First-principles data

crystal & case & functional & remark & result \\
\hline
a free-standing (111) film of 5 cation layers cut from cubic (fluorite, Fm-3m) CeO2 & with 3 × (O replaced by 2 F) on each face per 51 Å² cell & r2SCAN+rVV10 & not checked against measurements & mean bond length in cation layer 1 (counted from the surface, mean of both faces) 2.337 Å; mean bond length in cation layer 2 (counted from the surface, mean of both faces) 2.344 Å; mean bond length in cation layer 3 (counted from the surface, mean of both faces) 2.350 Å \\
substrate-free Hf$_{0.5}$Zr$_{0.5}$O$_2$ film 5 cation layers thick, cut parallel to the (211) plane of the antipolar Pbca crystal & indexing cell: 10.0 × 5.2 × 5.1 Å, cation order: alternating Hf/Zr planes, biaxial strain: +3%, adsorbates: none & r2SCAN+rVV10 & not checked against measurements; it may have no barrier to the lower form; only metastable & mean bond length in cation layer 1 (counted from the face with the higher vacuum level) 2.086 Å; mean bond length in cation layer 2 (counted from the face with the higher vacuum level) 2.146 Å; mean bond length in cation layer 3 (counted from the face with the higher vacuum level) 2.159 Å; mean bond length in cation layer 4 (counted from the face with the higher vacuum level) 2.147 Å; mean bond length in cation layer 5 (counted from the face with the higher vacuum level) 2.093 Å \\